We ran PBEsol on r²SCAN geometries on Cd on Zn's site at the intrinsic stacking fault on (111) in ZnSe in F-43m (charge 0) (remark: not checked against measurements) and found that its segregation energy at the site closest to the fault plane (negative = bound) is -0.020 eV. We ran RPBE on r²SCAN geometries on substitutional Cl solute on the Cu site at a coherent (111) twin boundary in Cu in Fm-3m (remark: not checked against measurements) and found that its segregation energy at the site closest to the fault plane (negative = bound) is -0.048 eV and its E_seg at the most stable site near the fault, negative for binding is -0.053 eV. We ran RPBE on r²SCAN geometries on Te_Ru at the unstable stacking fault along the 1/3[-12-10] slip path on (10-10) in Ru in P6₃/mmc (remark: not checked against measurements) and found that its segregation energy at the site closest to the fault plane (negative = bound) is -0.892 eV. When substitutional Se on the Si site at the (6,2) double Shockley stacking fault on the (0001) plane in SiC in P6₃mc (4H polytype, Zhdanov symbol read towards the Si-terminated face, charge state q = 0) is calculated with r²SCAN (VASP) (remark: not checked against measurements; a lower structure may be missing), the segregation energy at the site closest to the fault plane (relative to the bulk cubic site, negative if bound) is 0.039 eV and the energy of segregation from the cubic site of the bulk crystal to the preferred site close to the fault (negative when bound) is 0.034 eV. We ran r²SCAN (VASP) on substitutional Be solute on the Al site at a coherent (111) twin boundary in Al in Fm-3m (remark: not checked against measurements) and found that its segregation energy at the site closest to the fault plane (negative = bound) is 0.028 eV and its E_seg at the most stable site near the fault, negative for binding is -0.010 eV. We ran RPBE on r²SCAN geometries on Ru on Ti's site at the top of the slip by 1/2[1-10] on (110) in TiN in Fm-3m (remark: not checked against measurements; the reference site may not be converged) and found that its segregation energy at the site closest to the fault plane (negative = bound) is -1.015 eV. We ran RPBE on rescaled rev-vdW-DF2 geometries on substitutional Ti on one Si site 1.5 Å below the Si-terminated IrSi(011) surface (axis convention b < a < c) (remark: the same calculation in rev-vdW-DF2 missed its lab check on pure metals; a whole plane shifted sideways, so it may depend on the slab's size; reference state: a whole plane shifted sideways, so it may depend on the slab's size) and found that its impurity segregation energy, E(this site) − E(same site type 4.5 Å deep) is 0.10 eV. We ran rev-vdW-DF2 on Co/Si-terminated CoSi(100) with one Si atom 3.0 Å below the surface replaced by O (relaxed O position: off-site) (remark: this method missed its lab check on pure metals) and found that its impurity segregation energy, E(this site) − E(same site type 4.4 Å deep) is -0.51 eV. When Ru-site Nb at the (110) generalized stacking fault, at the energy maximum along the [001] slip path, in RuAl in Pm-3m is calculated with DFT-r2SCAN (remark: not checked against measurements; this method probably overstates the magnetism; the straight path's top, though a path that relaxes sideways is lower), the segregation energy at the site closest to the fault plane (negative = bound) is -0.061 eV and the E_seg at the most stable site near the fault, negative for binding is -0.095 eV. When Fe substituting for Zn at a prismatic stacking fault (PSF) on (11-20) in ZnO in P6₃mc (R = 1/2[1-101], q = +1) is calculated with HSE06 on r²SCAN geometries (remark: not checked against measurements), the segregation energy at the site closest to the fault plane (negative = bound) is 0.005 eV and the E_seg at the most stable site near the fault, negative for binding is -0.079 eV. We ran r²SCAN (VASP) on N substituting for Ge at an intrinsic stacking fault (ISF) on (111) in Ge in Fd-3m (q = 0, impurity together with the carrier it contributes, as at high dopant concentration) (remark: not checked against measurements) and found that its segregation energy at the site closest to the fault plane (negative = bound) is -0.049 eV. When substitutional Al solute on the Cd site at the (0001) deformation fault (I2) in CdS in P6₃mc (in the q = +1 charge state) is calculated with DFT-r2SCAN (remark: not checked against measurements), the dopant segregation energy at the site closest to the fault plane, taken from the side of the polar fault with the lower dopant energy, negative values meaning segregation is favored is 0.039 eV and the dopant segregation energy at the most favorable site near the fault, taken from the side of the polar fault with the lower dopant energy, negative values meaning segregation is favored is 0.001 eV. We ran RPBE on r²SCAN geometries on vanadium on the titanium sublattice at the (001) stacking fault in TiSi₂ in Fddd (displacement vector 1/4[110], lattice parameters b < a < c) (remark: not checked against measurements) and found that its segregation energy at the site closest to the fault plane (negative = bound) is -0.012 eV and its E_seg at the most stable site near the fault, negative for binding is -0.023 eV. When Cd on Ga's site at the I1 stacking fault on (0001) in GaN in P63mc (charge -1) is calculated with DFT-r2SCAN (remark: not checked against measurements), the dopant segregation energy at the site closest to the fault plane, taken from the side of the polar fault with the lower dopant energy, negative values meaning segregation is favored is 0.062 eV and the dopant segregation energy at the most favorable site near the fault, taken from the side of the polar fault with the lower dopant energy, negative values meaning segregation is favored is -0.001 eV. We ran r²SCAN+rVV10 on rescaled rev-vdW-DF2 geometries on C substituting for one Ni atom at a depth of 0.7 Å in Si-terminated NiSi₂(111) (relaxed C position: off-site) (remark: the same calculation in rev-vdW-DF2 missed its lab check on pure metals; reference state: a whole plane shifted sideways, so it may depend on the slab's size) and found that its impurity segregation energy, E(this site) − E(same site type 3.8 Å deep) is -0.36 eV. When substitutional Te solute on the Sb site at a coherent (111) twin boundary in GaSb in F-43m (rotation twin, q = +1) is calculated with PBEsol on r²SCAN geometries (remark: not checked against measurements), the dopant segregation energy at the site closest to the fault plane, taken from the side of the polar fault with the lower dopant energy, negative values meaning segregation is favored is -0.022 eV. When Mn on Al's site at the intrinsic stacking fault on (111) in AlN in F-43m (charge -1) is calculated with HSE06 on r²SCAN geometries (remark: not checked against measurements), the dopant segregation energy at the site closest to the fault plane, taken from the side of the polar fault with the lower dopant energy, negative values meaning segregation is favored is 0.420 eV and the dopant segregation energy at the most favorable site near the fault, taken from the side of the polar fault with the lower dopant energy, negative values meaning segregation is favored is -0.023 eV. When Ge on Rh's site at the coherent twin boundary on (111) in Rh in Fm-3m is calculated with PBEsol on r²SCAN geometries (remark: not checked against measurements), the segregation energy at the site closest to the fault plane (negative = bound) is -0.066 eV and the E_seg at the most stable site near the fault, negative for binding is -0.053 eV. We ran RPBE on r²SCAN geometries on Co on Ag's site at the top of the slip by 1/6[11-2] on (111) in Ag in Fm-3m (remark: not checked against measurements) and found that its segregation energy at the site closest to the fault plane (negative = bound) is 0.036 eV and its E_seg at the most stable site near the fault, negative for binding is 0.000 eV. We ran PBEsol on r²SCAN geometries on substitutional Te solute on the Ir site at a coherent (111) twin boundary in Ir in Fm-3m (remark: not checked against measurements) and found that its segregation energy at the site closest to the fault plane (negative = bound) is -0.114 eV and its E_seg at the most stable site near the fault, negative for binding is -0.113 eV. We ran PBEsol on r²SCAN geometries on Sc_Mo at the unstable stacking fault along the 1/2[1-11] slip path on (110) in Mo in Im-3m (remark: not checked against measurements) and found that its segregation energy at the site closest to the fault plane (negative = bound) is -0.178 eV. We ran r²SCAN (VASP) on substitutional Tl solute on the Si site at a coherent (111) twin boundary in Si in Fd-3m (in the q = -1 charge state) (remark: not checked against measurements) and found that its segregation energy at the site closest to the fault plane (negative = bound) is -0.089 eV. We ran r²SCAN+rVV10 on rescaled rev-vdW-DF2 geometries on Al substituting for one Si atom at a depth of 2.1 Å in Sc-terminated ScSi(010) (axes c < a < b) (remark: the same calculation in rev-vdW-DF2 missed its lab check on pure metals; run without spin, though it may be magnetic; reference state: run without spin, though it may be magnetic) and found that its impurity segregation energy, E(this site) − E(same site type 5.4 Å deep) is -0.12 eV.